DFT results

With r2SCAN+rVV10, we obtain for trigonal SrTmInBr6 (space group P-31c, no. 163) a basal-plane hole effective mass of 0.76 m0 and a hole effective mass along c of 0.74 m0.
With r2SCAN+rVV10, we obtain for orthorhombic PN4H8Cl (space group Pbcn, no. 60) an effective hole mass parallel to b of 5.4 m0, a hole effective mass along c of 6.2 m0 and a hole eff. mass (a direction) of 15 m0.